Rb10O3Br4 (No. 139) | HSE06 | computed electronic band gap 1.68 eV